ScVFe2 in P4/mmm, (110) surface, 6.2 Å film
functional: PBEsol+SOC
remark: doubtful
magnetic moment per atom: 0.31 μB/atom

zircon-type NdCrO4(110) slab, 5.1 Å film
functional: HSE06
magnetic moment per atom: 0.67 μB/atom

ZrWCoSi2 in I-4m2, (100) surface, 7.5 Å film
functional: PBEsol
magnetic moment per atom: 0.05 μB/atom

GdPt2Ge2(100) slab in P4/nmm, #129, 6.4 Å film
functional: r2SCAN
magnetic moment per atom: 1.46 μB/atom

CrCo5(010) slab in Amm2, #38, 6.1 Å film
functional: r2SCAN
remark: doubtful
magnetic moment per atom: 1.34 μB/atom

Fe2Ge, (10-10) film, about 11 Å thick, with Pt for the outermost Fe
functional: HSE06
magnetic moment per atom: 1.54 μB/atom

Rh7Co2 in P-31m, (10-10) surface, 7.9 Å film
functional: r2SCAN+rVV10
remark: not the ground state
magnetic moment per atom: 0.89 μB/atom

ErFe2B2(100) slab in I4/mmm, #139, 3.6 Å film
functional: PBEsol
magnetic moment per atom: 1.27 μB/atom

monoclinic Co3Se4
functional: PBEsol
magnetic moment per atom: 0.05 μB/atom

VMoF6 in R-3, (10-10) surface, 7.4 Å film
functional: r2SCAN
magnetic moment per atom: 0.62 μB/atom

TiVO4 in P21/m, (010) surface, 3.7 Å film
functional: HSE06
magnetic moment per atom: 0.17 μB/atom

Na2UI6 in R-3, #148, nanosheet, 1 layer
functional: HSEsol
magnetic moment per atom: 0.22 μB/atom